DFT results

BEEF-vdW predicts that Ra₂MgF₆ (space group #139) has a calculated largest energy gap near the Fermi level of 6.829 eV and a calculated energy gap between occupied and unoccupied states of 6.829 eV. DFT (r2SCAN) predicts that a neutral vacancy on the carbon sublattice (VC) (site 4 of 5) in HfZr₃WC₅ (space group #160) (30-atom cell) has an average outward displacement of the defect's nearest neighbors of 0.179 angstrom and a maximum displacement of a host atom from its unrelaxed position of 0.280 angstrom. MEAM (force field) gives TiNi₈(1 0 0) (space group #139) (11.1 Å film) a surface energy per unit area of 2.3 J m-2. DFT (PBEsol) predicts that IrPt (space group #141) has a mean atomic volume of 15 Å^3/atom. DFT (r2SCAN) gives Pt₅Pd₂Zn (space group #55) a unit-cell parameter a of 5.502 angstrom, a unit-cell edge length b of 11.04 angstrom and a c of 3.936 angstrom. hybrid DFT (HSE06) gives SrLaTeSe(11-20) (space group #160) (6.6 Å film) (remark: doubtful: it includes the strain energy of another functional's geometry) a surface energy per unit area of 0.7 J m-2. DFT (PBEsol) gives NaAuC₂(1 1 0) (space group #123) (10.5 Å film) a VBM depth below vacuum of 5.5 eV. DFT (r2SCAN) gives Ti2TaP (space group Cmcm) a Debye temperature from elastic wave velocities of 454.8 K. HISS+SOC gives Co₂Ga₂Ge(10-10) (space group #164) (3.4 Å film) a calculated VBM–CBM gap of 0.0 eV. hybrid DFT (HSE06) predicts that Ti₂W(1 1 0) (space group #139) (13.5 Å film) has a calculated VBM–CBM gap of 0.0 eV. hybrid DFT (HSE06) predicts that Pb₄SSeTe₂(0 1 0) (space group #8) (11.0 Å film) has a calculated direct gap E_g,dir of 1.174 eV. hybrid DFT (HSE06) predicts that Tl₃PO₄ (space group #173) has a calculated largest energy gap near the Fermi level of 3.454 eV and a calculated energy gap between occupied and unoccupied states of 3.454 eV.